Calculated properties

ordered Al₀.₂In₀.₄Ga₀.₄P₀.₆As₀.₄ in Cm by r²SCAN (remark: doubtful: it includes the strain energy of another functional's geometry) → energy of mixing from In3Ga2P3As2 and Al3Ga2P3As2 in the Cm structure 4.464 meV/atom